DFT (r2SCAN) gives CSnTi₂ MAX phase [P6₃/mmc] a formation energy of -0.83 eV per atom.